compound  space group  method  result
TaGe  P213  RPA@r2SCAN  enthalpy of formation -0.4 eV atom⁻¹
hafnium molybdenum carbide Hf3MoC4  #139  PBEsol  DOS near E_F (about ±0.2 eV) 0.344 states/eV per atom; shear modulus (VRH average) 200.9 GPa; aggregate Young's modulus Y (VRH) 484.2 GPa; elastic stiffness constant C11 604.0 GPa; elastic stiffness constant C12 113.4 GPa; elastic stiffness constant C13 109.7 GPa